First-principles data

At the r2SCAN level, PtSbSe (space group P213) shows a magnetization M of 0.0 μB per atom.

At the r2SCAN+U+rVV10 level, Ti2VO6 (space group P42/mnm) shows a magnetization M of 0.0 μB per atom.

According to HSE06, Mg3HfTa6O20 (space group Cmmm) has a magnetization M of 0.0 μB per atom.

According to r2SCAN+rVV10, Tl2In2SeS3 (space group C2/c) has a magnetization M of 0.0 μB per atom.

At the HSE06 level, IrTaO4 (space group I41md) shows a magnetization M of 0.0 μB per atom.

At the PBEsol level, Li3V4B10F2 (space group R-3m) shows a magnetization M of 0.0 μB per atom.

At the r2SCAN level, Co8NiCu6 (space group P-3m1) (remark: the magnetic order is undecided) shows a magnetization M of 1.0 μB per atom.

According to r2SCAN+rVV10, Na2Zn7Sn2As8 (space group Pmmn) has a magnetization M of 0.0 μB per atom.

According to r2SCAN, CuCo2O3(OH) (space group P21/m) has a magnetization M of 0.0 μB per atom.

According to r2SCAN, Sc7Ta8N16 (space group P-3m1) has a magnetization M of 0.0 μB per atom.

At the vdW-DF3-opt2 level, In3W2Se7 (space group P-6) shows a magnetization M of 0.0 μB per atom.

At the r2SCAN+rVV10 level, MgCdIn4Se4S4 (space group F-43m) shows a magnetization M of 0.0 μB per atom.

At the r2SCAN level, Li2NbF6 (space group P-31m) (remark: the magnetic order is undecided) shows a magnetization M of 0.1 μB per atom.

According to r2SCAN+rVV10, ScHf3P4 (space group Pm-3m) has a magnetization M of 0.0 μB per atom.

According to r2SCAN+U+rVV10, V2Si2O8(OH)2·H2O (space group P21212) has a magnetization M of 0.0 μB per atom.

At the r2SCANh level, PbLa7GaAl7O24 (space group R3) shows a magnetization M of 0.0 μB per atom.

According to r2SCAN, MgNb2O4 (space group Pbcn) has a magnetization M of 0.0 μB per atom.

According to r2SCAN0, Ba2Y2Si2O9 (space group P21/c) has a magnetization M of 0.0 μB per atom.

According to r2SCAN, Mn2Co5Si12 (space group P4/mmm) has a magnetization M of 0.0 μB per atom.

At the r2SCAN level, Lu7NbSn16 (space group P-1) shows a magnetization M of 0.0 μB per atom.

According to r2SCAN+rVV10, Ba2InAs2F (space group P42/mcm) has a magnetization M of 0.0 μB per atom.

At the r2SCAN+rVV10 level, Hg3Cd2Be5Te10 (space group C2) shows a magnetization M of 0.0 μB per atom.

At the HSE06+D3 level, Pb2UO5 (space group P21/c) shows a magnetization M of 0.0 μB per atom.

At the r2SCAN level, Ti2TaNb2O7(PO4)3 (space group P1) shows a magnetization M of 0.0 μB per atom.